DFT results

1. tetragonal WVO$_{4}$ (I4$_{1}$md, #109): HSE06 density of states within about 0.4 eV of the Fermi level 0.277 states/eV per atom, shear modulus (Hill average) 130.1 GPa, Young's modulus (Hill average) 336.5 GPa, elastic constant C11 554.5 GPa, elastic constant C12 121.5 GPa, elastic constant C13 170.1 GPa
2. IrIn8O8 (I4/mmm), neutral Ir-on-In antisite (site 1 of 2), 34-atom cell, from the pure elements: SevenNet-0 (machine-learned potential) defect formation energy 4.3 eV
3. monoclinic Nb$_{3}$VAs$_{4}$Te$_{4}$ (C2, #5): PBEsol net moment 0.1 μB per atom
4. tetragonal Pd$_{4}$Ag$_{3}$(101) (I4/mmm, #139), 8.3 Å thick layer: SG4 density of states within about 0.2 eV of the Fermi level 0.960 states/eV per atom